Simulation summary

Ta<sub>2</sub>VO<sub>6</sub>(010) surface [C2/m], 7.4 Å slab by DFT (PBEsol) → electron affinity 2.88 eV
Ca<sub>2</sub>Pd<sub>9</sub>Sb<sub>4</sub> [P-3m1], Y<sub>Ca</sub> defect, doped with 25% yttrium by DFT (r2SCAN) → density of electronic states g(E) within roughly 0.4 eV on either side of the Fermi level 0.470 states/eV per atom
Ga<sub>3</sub>Al<sub>2</sub>P<sub>2</sub>As<sub>3</sub> [Cm], Te<sub>P</sub> defect (site 1 of 2), 1 in every 6 substituted by DFT (r2SCAN) → computed widest band gap in the vicinity of the Fermi level 1.724 eV, computed gap between the highest occupied and lowest unoccupied levels 0.000 eV
Li<sub>2</sub>CrO<sub>2</sub>F [P-3m1], Zn<sub>Li</sub> defect, 1 in every 8 substituted by DFT (r2SCAN) (remark: not the ground state) → lattice constant a 2.903 Å, c-axis lattice parameter 7.136 Å, average distance from the dopant site to its 6 nearest neighbors 2.063 Å, relative change in mean atomic volume 1.230 %